Within optB86b-vdW, a SnSSe (Se-Sn-S from the bottom) on GaSe bilayer with the GaSe layer on AbbA and the SnSSe layer on AcB sites (sites lettered from the bottom, anions in capitals, strained to a common lattice) (remark: not checked against measurements; sensitive to the choice of valence shells) is found to have a total energy relative to the AbbA BaC-stacked bilayer of 73.91 meV per unit cell and an interlayer separation measured between the facing planes of atoms of 3.811 angstrom.